DFT results

We ran optB88-vdW+U+SOC on MnS (Cmc2<sub>1</sub>) (in the unit cell of MnSe) and found that its largest spin moment on one atom is 4.510 μB and its largest orbital moment on one atom, in size is 0.003 μB. As measured, unstrained MnS (α, Fm-3m) has an ordered moment of 5 μB (for Mn, low temperature, neutron diffraction).
We ran r2SCAN+rVV10 on BaCoAsO<sub>6</sub> (P312) (in the unit cell of BaRhAsO<sub>6</sub>) and found that its largest spin moment on one atom is 1.433 μB.
We ran r2SCAN+SOC on KCoO<sub>2</sub> (P4/nmm) (remark: not the ground state) and found that its largest spin moment on one atom is 2.947 μB and its largest orbital moment on one atom, in size is 0.075 μB.
When Ba<sub>2</sub>CrSbO<sub>6</sub> (Fm-3m) is calculated with GGA-PBEsol, the largest spin moment on one atom is 2.484 μB.
When Sr<sub>2</sub>FeTaO<sub>6</sub> (Fm-3m) is calculated with HSE (remark: not the ground state), the largest spin moment on one atom is 4.192 μB.
When Sr<sub>2</sub>MnSO<sub>6</sub> (Fm-3m) is calculated with r2SCAN+rVV10 (remark: not the ground state), the largest spin moment on one atom is 4.301 μB.
We ran HSEsol on SrCuCl<sub>4</sub> (I4/mcm) (remark: not the ground state) and found that its largest spin moment on one atom is 0.633 μB.
We ran r²SCAN on Na<sub>3</sub>CrH<sub>6</sub> (R-3) and found that its largest spin moment on one atom is 2.290 μB.
We ran HSE on CrBr<sub>2</sub>Cl (P1) and found that its largest spin moment on one atom is 2.945 μB.
When MnNb2O6 (C2/m) is calculated with MVS, the largest spin moment on one atom is 4.571 μB.
We ran HSE on AlB2-type MnB<sub>2</sub> (sheared by +2.25% between the [0001] and [11-20] axes) (remark: doubtful: the result may have an error that comes from the set-up or the analysis) and found that its largest spin moment on one atom is 3.606 μB. Experiment gives unstrained MnB2 (P6/mmm) an ordered moment of 2.6 μB (for Mn, 77 K).
When SrNiP (P-6m2) (in the unit cell of SrPtP) is calculated with DFT-LDA (remark: doubtful), the largest spin moment on one atom is 0.000 μB.